First-principles data

formula, system, theory, remark, E_ads of the molecule (negative = bound) [eV]
clean (0001) facet of Ru, "HfCl4 adsorbed on a full inhibitor layer of acetic acid (bound by AcOH → C2H3O2* + ½ H2; 7.6 per nm²), less one molecule per cell,, 1.57 nm² cell", optB88-vdW//r2SCAN+rVV10, "not checked against measurements; the inhibitors move aside, over an unknown barrier", -1.09
amorphous SiO2 with 4.1 OH/nm², "MoO2Cl2 adsorbed on a full inhibitor layer of 1,2,4-triazole (bound by triazole + OH* → C2H2N3* + H2O; 3.4 per nm²), less one molecule per cell,, 1.45 nm² cell", ωB97M-V//r2SCAN+rVV10, not checked against measurements; one patch of a glass that a learned potential made; the slab has a lower form, -1.15
a-Si3N4 slab terminated by NH2 (4.3 nm⁻²) and NH (4.3 nm⁻²), "tetrakis(ethylmethylamido)hafnium adsorbed on a full inhibitor layer of butanal (bound by butanal → C4H8O*; 0.9 per nm²), 1.16 nm² cell", rev-vdW-DF2//r2SCAN+rVV10, not checked against measurements; crowded by its periodic images; one patch of a glass that a learned potential made; the slab has a lower form, -1.18
clean (110) facet of W, "tetrakis(dimethylamido)hafnium adsorbed on a full inhibitor layer of thiophene (bound by thiophene → C4H4S*; 2.7 per nm²), 1.48 nm² cell", r2SCAN+rVV10, not checked against measurements, -0.99